First-principles data

formula, space group, case, method, remark, result
NbMnFe4, P-6m2, +2% biaxial strain in the (0001) plane, DFT-PBE, -, (0001) out-of-plane strain -1.029 %
ordered Hf0.25Zr0.75S2, C222, -, DFT (LDA), without LO-TO splitting, highest Γ-point phonon frequency 413 cm^-1
CoC2N2S2, -, two-dimensional (2D) nanosheet, DFT (LDA), -, length of lattice vector a 3.442 angstrom; unit-cell edge length b 10.11 angstrom; average nearest-neighbor distance 1.397 angstrom; thickness d from the bottommost to the topmost atom 2.836 angstrom; minimum first-shell coordination distance d_min of N 1.174 angstrom; longest N bond length in the first coordination shell 1.174 angstrom
ordered MoSe0.5S1.5, -, "two-dimensional (2D) nanosheet, -2.4% uniaxial strain along a shortest lattice vector", HSE06@PBE, -, computed smallest direct gap 2.307 eV